Relaxed structures from a DFT study of interstitial H in amorphous Sn-Zn oxide (Sn:Zn = 1:2)

They can include metastable forms and reference structures, such as a clean host or a free molecule. Learned potentials proposed many of the starting structures, and made any amorphous part.

A periodic cell (HO88Sn22Zn44, charge -1), relaxed in HSE06:
155
Lattice="12.3919 0 0 0 12.3919 0 0 0 12.3919" pbc="T T T"
O 9.657 12.288 0.05
O 2.354 2.456 0.194
Zn 3.928 9.261 0.23
Sn 8.501 10.452 0.208
O 2.061 8.682 0.273
O 4.603 0.69 0.479
O 3.462 5.623 0.498
Zn 8.054 1.121 0.592
Sn 1.717 6.701 0.559
O 7.13 9.006 0.604
Zn 2.704 0.553 0.673
O 0.726 4.893 0.731
Sn 11.136 5.412 0.803
O 7.017 11.776 0.768
O 12.017 7.231 0.932
O 12.262 10.198 1.034
Zn 3.162 3.84 1.302
O 5.248 3.478 1.36
Zn 5.348 5.53 1.472
O 12.367 2.305 1.637
O 7.412 5.992 1.566
Sn 10.843 8.855 1.564
Zn 10.219 12.322 1.873
Zn 5.623 0.097 2.031
O 10.049 4.533 2.137
Zn 7.534 7.914 2.132
O 4.14 9.212 2.121
O 9.479 10.392 2.115
O 8.996 1.551 2.192
Zn 10.641 2.697 2.307
O 1.896 0.28 2.436
O 9.469 7.577 2.442
Zn 0.447 11.393 2.425
O 2.026 6.906 2.506
Zn 8.367 5.075 2.958
Zn 1.426 2.109 3.062
O 3.133 3.177 3.138
Zn 2.484 8.653 3.071
Sn 5.391 3.201 3.332
O 4.967 5.232 3.426
O 11.329 12.173 3.399
O 6.224 1.3 3.481
O 4.541 11.636 3.489
O 11.441 8.86 3.558
O 7.369 3.602 3.659
O 6.362 8.076 3.728
Zn 0.984 6.019 3.774
Sn 5.126 9.729 3.764
O 1.454 10.202 3.817
Zn 2.618 11.8 3.978
Sn 8.268 1.829 4.123
O 11.482 5.965 4.109
Zn 9.836 10.859 4.14
O 10.206 2.646 4.288
Sn 10.136 7.433 4.342
Zn 5.003 6.816 4.486
O 8.637 12.326 4.653
O 8.899 5.835 4.81
O 3.789 8.597 4.789
Zn 11.375 1.085 4.885
O 0.783 1.928 4.947
Zn 3.33 4.356 4.86
Zn 10.46 4.458 4.886
Zn 4.847 0.546 5.062
O 1.242 7.593 5.114
O 9.031 8.978 5.133
O 4.779 2.8 5.238
O 1.532 4.85 5.194
Sn 0.207 9.35 5.171
O 6.239 10.376 5.23
Zn 7.146 8.76 5.627
O 2.992 0.019 5.769
O 11.166 10.641 5.762
O 3.861 6.165 5.96
Zn 7.408 11.755 6.039
O 8.068 2.322 6.115
Zn 0.523 3.515 6.092
O 11.182 7.949 6.149
Zn 7.703 5.589 6.315
Zn 0.027 6.336 6.31
Sn 2.741 7.811 6.459
Zn 1.697 1.216 6.589
O 11.41 4.697 6.621
O 5.966 0.565 6.657
O 11.142 1.123 6.803
O 6.83 7.333 6.808
O 1.517 9.548 6.782
Sn 6.141 2.595 6.858
O 6.197 4.559 6.932
Sn 9.885 9.367 7.028
Zn 2.597 11.103 7.208
O 8.302 10.582 7.303
Zn 9.525 1.889 7.524
Zn 11.586 11.827 7.495
Zn 4.778 5.848 7.628
O 1.461 2.771 7.779
O 1.176 7.047 7.83
O 3.848 8.05 8.046
O 4.471 2.298 8.054
O 1.095 12.224 8.062
Zn 10.331 5.079 8.246
O 8.476 5.628 8.193
O 11.249 10.094 8.318
O 4.104 10.999 8.325
Zn 4.81 0.379 8.478
O 7.245 2.601 8.639
O 9.27 8.266 8.586
Sn 7.426 7.403 8.738
Zn 0.598 9.01 8.673
O 10.413 3.2 8.849
O 3.108 5.123 8.856
Zn 12.252 2.693 8.969
Zn 7.428 10.633 9.043
O 9.409 0.549 9.119
Zn 7.101 4.471 9.145
Sn 3.032 3.057 9.252
O 5.794 5.99 9.277
O 6.258 9.053 9.255
Sn 1.169 5.747 9.392
O 11.585 5.914 9.514
Sn 4.116 9.395 9.513
O 6.362 12.26 9.663
O 2.018 9.893 9.838
O 2.933 1.144 9.88
Sn 7.773 1.258 9.965
Sn 1.347 12.361 10.072
O 1.182 3.817 10.186
Zn 10.394 9.96 10.158
O 12.094 8.583 10.476
Zn 10.635 7.307 10.613
O 8.584 10.636 10.591
O 12 11.29 10.582
O 12.386 1.499 10.662
Zn 9.748 3.46 10.663
O 4.284 3.736 10.74
O 7.822 7.399 10.704
Zn 10.618 0.354 10.779
Sn 4.235 5.819 10.82
O 8.038 4.289 10.876
O 2.072 6.499 10.936
O 4.38 7.869 10.95
H 9.216 1.906 11.147
Zn 6.289 8.558 11.298
O 4.779 10.307 11.262
O 6.83 1.709 11.638
Sn 0.807 9.877 11.63
Zn 5.646 11.996 11.596
O 1.874 11.64 11.874
O 11.102 3.773 11.959
O 5.838 5.884 12.017
Sn 7.818 5.885 11.969
O 9.808 6.224 11.993
Zn 5.079 2.502 12.059
Sn 0.523 2.97 12.142
O 10 9.112 12.164

A periodic cell (HO88Sn22Zn44, charge -1), relaxed in r2SCAN:
155
Lattice="12.3919 0 0 0 12.3919 0 0 0 12.3919" pbc="T T T"
O 9.65 12.272 0.143
O 2.196 2.511 0.174
Zn 4.028 9.049 0.195
Sn 8.483 10.464 0.192
O 3.376 5.548 0.252
Zn 8.058 1.116 0.527
Sn 1.645 6.66 0.538
O 2.11 8.739 0.474
O 4.581 0.78 0.598
O 7.13 8.998 0.593
Zn 2.658 0.665 0.678
O 0.369 4.984 0.74
O 6.954 11.779 0.721
O 12.079 7.465 1.02
O 12.302 10.382 1.02
Zn 3.225 3.779 1.172
O 5.267 3.453 1.285
Zn 5.417 5.51 1.369
Sn 11.012 5.819 1.523
O 7.47 6.02 1.542
Sn 10.895 9.057 1.593
O 12.357 2.367 1.821
Zn 10.474 2.675 1.921
Zn 10.134 12.359 1.993
Zn 5.646 0.117 2.077
Zn 7.579 7.911 2.103
O 4.258 9.116 2.082
O 8.87 1.534 2.197
O 9.824 4.453 2.248
O 9.415 10.408 2.178
O 9.6 7.517 2.365
Zn 0.443 11.569 2.425
O 1.93 0.376 2.479
O 2.123 6.843 2.471
Zn 2.433 8.737 2.723
Zn 8.156 5.062 3.03
Zn 1.407 2.206 3.145
O 3.116 3.28 3.101
Sn 5.293 3.229 3.304
O 5.086 5.295 3.252
O 6.138 1.312 3.539
O 4.543 11.576 3.473
O 11.309 12.172 3.461
O 11.523 5.976 3.628
O 11.445 8.918 3.571
O 6.439 8.049 3.713
O 1.508 10.191 3.719
O 7.264 3.599 3.781
Zn 1.132 5.981 3.802
Sn 5.164 9.685 3.762
Zn 2.633 11.806 3.974
Sn 8.259 1.85 4.167
Zn 9.818 10.881 4.204
O 10.187 2.599 4.279
Zn 4.862 6.8 4.324
Sn 10.17 7.462 4.333
Zn 10.487 4.445 4.622
O 8.561 12.306 4.62
O 8.954 5.867 4.766
O 3.826 8.518 4.751
Zn 11.341 1.119 4.936
Zn 4.859 0.522 5.005
O 0.776 1.927 5.043
Zn 3.266 4.239 5.105
O 1.225 7.535 5.111
O 9.034 9.007 5.107
Sn 0.29 9.362 5.122
O 4.68 2.844 5.23
O 1.474 4.811 5.252
O 6.244 10.318 5.294
Zn 7.151 8.662 5.577
O 3.018 0.036 5.766
O 11.239 10.641 5.755
O 3.847 6.092 5.922
Zn 0.354 3.507 6.127
O 11.201 7.906 6.093
Zn 7.394 11.737 6.055
O 8.04 2.312 6.166
Zn 7.775 5.543 6.266
O 11.316 4.824 6.421
Zn 0.086 6.355 6.412
Sn 2.778 7.788 6.422
O 5.926 0.566 6.631
Zn 1.832 1.32 6.64
O 1.587 9.536 6.731
Sn 6.075 2.634 6.843
O 6.214 4.592 6.809
O 6.808 7.285 6.814
O 10.986 1.06 6.86
Sn 9.945 9.41 6.994
Zn 2.6 11.105 7.194
O 8.48 10.761 7.323
Zn 5.066 6.123 7.449
Zn 11.658 11.822 7.476
Zn 9.487 2.023 7.61
O 1.416 2.881 7.801
O 4.261 2.303 7.879
O 1.219 7.085 7.864
O 3.984 7.986 7.966
O 1.149 12.254 8.044
O 8.482 5.599 8.141
Zn 4.761 0.335 8.249
Zn 10.35 5.193 8.194
O 4.152 10.917 8.247
O 11.349 10.07 8.306
O 9.266 8.317 8.491
O 7.082 2.533 8.635
O 10.476 3.347 8.739
Sn 7.527 7.365 8.745
Zn 0.621 8.951 8.718
Zn 12.248 2.763 9.043
Zn 7.521 10.637 9.018
O 3.083 5.235 9.072
Sn 3.009 3.148 9.245
Zn 7.169 4.383 9.154
O 5.894 5.948 9.222
O 6.351 9.046 9.26
Sn 1.111 5.811 9.492
O 11.53 6.059 9.456
Sn 4.16 9.329 9.475
Sn 7.399 0.836 9.735
O 9.41 1.229 9.751
O 2.082 9.765 9.839
O 2.753 1.312 9.952
Sn 1.261 0.046 10.082
O 5.082 0.588 10.191
Zn 10.461 9.894 10.169
H 4.115 0.895 10.287
O 1.073 3.911 10.285
O 12.054 8.676 10.547
O 12.357 1.526 10.633
Zn 9.673 3.094 10.566
O 8.687 10.612 10.561
O 12.024 11.3 10.618
O 4.428 3.643 10.665
Sn 4.398 5.719 10.731
O 7.959 7.353 10.723
O 8.183 4.269 10.803
O 4.395 7.762 10.901
Zn 10.678 0.382 10.972
O 1.661 6.888 10.98
Zn 10.896 7.211 10.962
Zn 6.37 8.476 11.277
O 4.845 10.158 11.257
O 7.117 1.803 11.492
Sn 0.92 9.891 11.658
O 1.989 11.672 11.819
Zn 5.401 11.874 11.786
Zn 5.329 2.43 11.961
O 5.964 5.834 11.968
Sn 8.001 5.805 11.975
O 10.713 3.011 12.185
O 9.996 6.073 12.197
O 9.983 9.105 12.227
Sn 0.312 3.033 12.263

A periodic cell (HO88Sn22Zn44, charge -1), relaxed in HSE06:
155
Lattice="12.3919 0 0 0 12.3919 0 0 0 12.3919" pbc="T T T"
O 2.183 2.515 0.19
O 3.359 5.551 0.222
Zn 4.018 9.031 0.19
Sn 8.485 10.47 0.196
O 9.646 12.263 0.156
Zn 8.056 1.101 0.523
Sn 1.641 6.655 0.537
O 2.099 8.734 0.457
O 4.575 0.759 0.598
O 7.138 9.008 0.582
Zn 2.651 0.661 0.683
O 6.956 11.774 0.723
O 0.358 4.997 0.753
O 12.071 7.474 1.026
O 12.311 10.37 1.017
Zn 3.235 3.782 1.169
O 5.265 3.44 1.29
Zn 5.455 5.481 1.37
Sn 11.008 5.842 1.528
O 7.489 6.029 1.523
Sn 10.893 9.067 1.594
O 12.355 2.384 1.825
Zn 10.469 2.696 1.908
Zn 10.084 12.353 2.024
Zn 5.633 0.109 2.084
Zn 7.58 7.923 2.094
O 4.246 9.149 2.086
O 8.868 1.552 2.194
O 9.413 10.402 2.188
O 9.841 4.475 2.254
O 9.605 7.527 2.37
Zn 0.428 11.564 2.434
O 1.921 0.366 2.485
O 2.115 6.854 2.456
Zn 2.413 8.756 2.683
Zn 8.165 5.066 3.022
Zn 1.408 2.199 3.149
O 3.137 3.266 3.101
Sn 5.298 3.222 3.303
O 5.082 5.282 3.252
O 6.131 1.32 3.531
O 4.544 11.571 3.496
O 11.3 12.177 3.464
O 11.517 5.996 3.624
O 11.446 8.919 3.57
O 7.264 3.594 3.75
O 6.419 8.059 3.698
O 1.494 10.185 3.727
Zn 1.121 6.002 3.796
Sn 5.142 9.682 3.775
Zn 2.63 11.793 3.978
Sn 8.252 1.858 4.159
Zn 9.824 10.883 4.218
O 10.165 2.612 4.288
Zn 4.856 6.801 4.314
Sn 10.174 7.468 4.327
Zn 10.486 4.459 4.622
O 8.553 12.318 4.595
O 8.956 5.883 4.761
O 3.824 8.52 4.763
Zn 11.329 1.137 4.935
Zn 4.842 0.543 5.017
O 0.765 1.936 5.052
Zn 3.287 4.25 5.079
O 1.225 7.539 5.121
O 9.039 8.995 5.113
Sn 0.288 9.352 5.122
O 4.701 2.845 5.231
O 1.494 4.815 5.223
O 6.245 10.308 5.279
Zn 7.152 8.656 5.562
O 3 0.033 5.774
O 11.244 10.619 5.759
O 3.849 6.104 5.921
Zn 7.391 11.736 6.035
O 8.024 2.306 6.149
Zn 0.397 3.532 6.132
O 11.195 7.908 6.083
Zn 7.778 5.551 6.271
O 11.332 4.828 6.413
Zn 0.083 6.372 6.418
Sn 2.778 7.788 6.421
O 5.925 0.569 6.633
Zn 1.795 1.305 6.649
O 1.585 9.528 6.721
Sn 6.082 2.63 6.849
O 6.225 4.581 6.813
O 6.807 7.285 6.814
O 10.967 1.028 6.854
Sn 9.943 9.406 6.987
Zn 2.593 11.1 7.206
O 8.488 10.762 7.303
Zn 5.08 6.125 7.438
Zn 11.654 11.803 7.487
Zn 9.494 2.017 7.601
O 1.428 2.888 7.813
O 4.285 2.315 7.898
O 1.238 7.068 7.866
O 3.974 7.995 7.958
O 8.49 5.613 8.14
O 1.14 12.249 8.07
Zn 10.356 5.179 8.184
Zn 4.786 0.324 8.262
O 11.334 10.05 8.306
O 4.134 10.914 8.276
O 9.234 8.328 8.466
O 7.109 2.528 8.626
O 10.484 3.337 8.733
Sn 7.519 7.364 8.738
Zn 0.617 8.946 8.729
Zn 7.534 10.621 9.002
Zn 12.261 2.779 9.071
Zn 7.189 4.383 9.148
O 3.093 5.229 9.101
Sn 3.023 3.143 9.25
O 5.899 5.943 9.219
O 6.342 9.038 9.242
O 11.567 6.035 9.426
Sn 1.141 5.795 9.487
Sn 4.152 9.313 9.475
Sn 7.418 0.843 9.739
O 9.415 1.232 9.774
O 2.744 1.319 9.947
O 2.088 9.721 9.854
Sn 1.25 0.07 10.097
O 5.072 0.588 10.204
Zn 10.441 9.874 10.18
H 4.115 0.888 10.293
O 1.088 3.914 10.292
Zn 9.679 3.099 10.567
O 12.037 8.698 10.559
O 8.671 10.612 10.57
O 12.035 11.308 10.608
O 12.36 1.536 10.659
O 4.425 3.641 10.671
Sn 4.427 5.705 10.734
O 7.934 7.355 10.709
O 8.2 4.292 10.803
O 4.38 7.74 10.889
Zn 10.682 0.375 10.989
O 1.542 6.885 10.999
Zn 11.011 7.145 10.972
Zn 6.374 8.506 11.258
O 4.85 10.131 11.251
O 7.124 1.805 11.487
Sn 0.917 9.895 11.649
O 1.983 11.668 11.802
Zn 5.401 11.857 11.782
Zn 5.332 2.412 11.96
O 5.977 5.816 11.968
Sn 8.012 5.827 11.96
O 10.73 3.035 12.183
O 10.001 6.093 12.202
O 9.977 9.134 12.247
Sn 0.314 3.048 12.284
